| crystal | symmetry | functional | result | experimental value |
|---|---|---|---|---|
| C15 Rh2La | - | r2SCAN | ρ 10.23 g/cc; ΔE vs. competing phases -91 meV per atom; cohesive energy 5.66 eV atom⁻¹; electronic DOS g(EF) 0.41 per eV per atom | - |
| Mg5O4F2 | P-3m1, #164 | r2SCAN | ρ 3.41 g/cc; ΔE vs. competing phases 38 meV per atom; cohesive energy 5.14 eV atom⁻¹ | - |
| B2 iron monosilicide | - | r2SCAN | ρ 6.87 g/cc; ΔE vs. competing phases 6 meV per atom; cohesive energy 4.94 eV atom⁻¹; electronic DOS g(EF) 0.13 per eV per atom | FeSi (P213): density 6.1 g/cm³ (300 K) |
| PbAl7Ga7CdAs16 | C2, #5 | r2SCAN | ρ 4.83 g/cc; ΔE vs. competing phases 30 meV per atom; cohesive energy 3.42 eV atom⁻¹ | - |
| MgAg2SiSe3S | Cm, #8 | r2SCAN | ρ 4.61 g/cc; ΔE vs. competing phases 53 meV per atom; cohesive energy 3.47 eV atom⁻¹ | - |
| Y5BaO8 | Pmn21, #31 | r2SCAN | ρ 5.81 g/cc; ΔE vs. competing phases 96 meV per atom; cohesive energy 6.81 eV atom⁻¹; electronic DOS g(EF) 0.03 per eV per atom | - |
| HgSn13Se26 | R-3 | r2SCAN+rVV10 | ρ 5.92 g/cc; ΔE vs. competing phases 10 meV per atom; cohesive energy 3.33 eV atom⁻¹; electronic DOS g(EF) 0.07 per eV per atom | - |
| zinc telluride (ZnTe) | Pnnm, #58 | r2SCAN+rVV10 | ρ 5.61 g/cc; cohesive energy 2.55 eV atom⁻¹ | ZnTe (F-43m): density 5.636 g/cm³ (300 K), cohesive energy 2.4 eV per atom |
| Ga2CoMg | Pnma, #62 | r2SCAN | ρ 6.14 g/cc; ΔE vs. competing phases -12 meV per atom; cohesive energy 3.25 eV atom⁻¹; electronic DOS g(EF) 0.16 per eV per atom | - |
| WNb2O8 | P21/m, #11 | r2SCAN+rVV10 | ρ 5.40 g/cc; ΔE vs. competing phases 22 meV per atom; cohesive energy 6.76 eV atom⁻¹ | - |
| Hf2Ni2Pd3Pt | Cm | r2SCAN | ρ 13.83 g/cc; ΔE vs. competing phases 21 meV per atom; cohesive energy 5.80 eV atom⁻¹; electronic DOS g(EF) 0.14 per eV per atom | - |
| SmNiO3 | R-3 | r2SCAN+U | ρ 7.90 g/cc; ΔE vs. competing phases 14 meV per atom | - |
| Ba5V3O13 | P-3 | r2SCAN+U | ρ 4.73 g/cc | - |
| Be2ZnO3 | Imm2, #44 | r2SCAN+rVV10 | ρ 4.46 g/cc; cohesive energy 5.52 eV atom⁻¹ | - |
| Al12Ag13LaO26 | P-1, #2 | r2SCAN | ρ 6.33 g/cc; cohesive energy 5.17 eV atom⁻¹ | - |
| Sr3(BO3)2 | R-3c | r2SCAN | ρ 4.26 g/cc; ΔE vs. competing phases -80 meV per atom; cohesive energy 6.26 eV atom⁻¹ | - |
| GaMn2O6 | Pnma, #62 | r2SCAN | ρ 5.01 g/cc; ΔE vs. competing phases 144 meV per atom; cohesive energy 4.70 eV atom⁻¹; electronic DOS g(EF) 0.43 per eV per atom | - |
| Al6MgGeP8 | Pm, #6 | r2SCAN | ρ 2.51 g/cc; ΔE vs. competing phases 17 meV per atom; cohesive energy 4.03 eV atom⁻¹ | - |
| Sn2Cu2Ir3Hf3Sc2Sb3 | Imm2, #44 | r2SCAN | ρ 10.44 g/cc; ΔE vs. competing phases 19 meV per atom; cohesive energy 5.55 eV atom⁻¹ | - |
| ZrAgCsS3 | P21/m, #11 | r2SCAN+rVV10 | ρ 4.62 g/cc; ΔE vs. competing phases -37 meV per atom; cohesive energy 4.61 eV atom⁻¹ | - |
| Zr4Si5Se | Cmcm, #63 | r2SCAN | ρ 5.49 g/cc; ΔE vs. competing phases 12 meV per atom; cohesive energy 5.80 eV atom⁻¹; electronic DOS g(EF) 0.28 per eV per atom | - |
| Zr2La2O5S2 | I4/mmm, #139 | r2SCAN | ρ 5.07 g/cc; ΔE vs. competing phases -9 meV per atom; cohesive energy 6.99 eV atom⁻¹ | - |
| Sc6As5S | C2/m, #12 | r2SCAN | ρ 4.67 g/cc; ΔE vs. competing phases -3 meV per atom; cohesive energy 5.16 eV atom⁻¹; electronic DOS g(EF) 0.18 per eV per atom | - |
| NbHfS3 | C2/m, #12 | r2SCAN | ρ 6.32 g/cc; ΔE vs. competing phases 94 meV per atom; cohesive energy 5.80 eV atom⁻¹; electronic DOS g(EF) 0.12 per eV per atom | - |
| Ga2Ba2O5 | Imma, #74 | r2SCAN+U | ρ 6.31 g/cc | - |
| Sc5Ru3 | P4/mmm | r2SCAN | ρ 5.80 g/cc; ΔE vs. competing phases 1 meV per atom; cohesive energy 5.42 eV atom⁻¹; electronic DOS g(EF) 0.47 per eV per atom | - |
| SnPd4 | I4/m, #87 | r2SCAN | ρ 11.47 g/cc; ΔE vs. competing phases 2 meV per atom; cohesive energy 4.34 eV atom⁻¹; electronic DOS g(EF) 0.44 per eV per atom | - |
| Be27PoS26 | P3m1, #156 | r2SCAN | ρ 2.67 g/cc; ΔE vs. competing phases 24 meV per atom; cohesive energy 4.51 eV atom⁻¹ | - |
| BiY5Sb4 | I4/m, #87 | r2SCAN | ρ 6.26 g/cc; ΔE vs. competing phases 2 meV per atom; cohesive energy 4.65 eV atom⁻¹; electronic DOS g(EF) 0.11 per eV per atom | - |
| Nb2Ta5Te | P21/c, #14 | r2SCAN | ρ 12.09 g/cc; ΔE vs. competing phases 66 meV per atom; cohesive energy 6.93 eV atom⁻¹; electronic DOS g(EF) 0.99 per eV per atom | - |
| AlAc3N | Pm-3m, #221 | r2SCAN | ρ 7.96 g/cc; ΔE vs. competing phases -6 meV per atom; cohesive energy 4.48 eV atom⁻¹; electronic DOS g(EF) 0.41 per eV per atom | - |
| PbAsO2Cl | P212121, #19 | r2SCAN | ρ 5.80 g/cc; ΔE vs. competing phases -3 meV per atom; cohesive energy 3.91 eV atom⁻¹ | - |